DFT results

| crystal | symmetry | theory | result | observed |
|---|---|---|---|---|
| ThIrSb3 | Pbcm | DFT (r2SCAN) | density ρ 10.47 g/cm³; formation energy with respect to competing phases 84 meV atom⁻¹; cohesive energy 4.82 eV/atom; N(E_F) 0.45 per eV per atom | - |
| Ta2Fe4GaAl | R-3m | DFT (r2SCAN) | density ρ 11.26 g/cm³; formation energy with respect to competing phases 30 meV atom⁻¹; cohesive energy 5.33 eV/atom | - |
| InGaO2 | R-3m | DFT (r2SCAN) | density ρ 7.10 g/cm³; formation energy with respect to competing phases 46 meV atom⁻¹; cohesive energy 4.34 eV/atom; N(E_F) 0.02 per eV per atom | - |
| InGaTe2 | R3m | DFT (r2SCAN) | density ρ 5.27 g/cm³; formation energy with respect to competing phases 25 meV atom⁻¹; cohesive energy 2.88 eV/atom | - |
| TiNb3O | P4/nmm | DFT (PBEsol) | density ρ 7.89 g/cm³; formation energy with respect to competing phases 134 meV atom⁻¹; N(E_F) 0.90 per eV per atom | - |
| Mn2HF3 | Cmcm | r²SCAN+U | density ρ 3.76 g/cm³ | - |
| wolframite-type magnesium tungsten oxide | - | DFT (r2SCAN) | density ρ 6.89 g/cm³; formation energy with respect to competing phases -99 meV atom⁻¹; cohesive energy 6.16 eV/atom | density = 6841 kg/m³, or 6.841 g/cm³ |
| HfTi3N4 | Pm-3m | DFT (r2SCAN) | density ρ 7.76 g/cm³; formation energy with respect to competing phases 38 meV atom⁻¹; cohesive energy 6.86 eV/atom; N(E_F) 0.41 per eV per atom | - |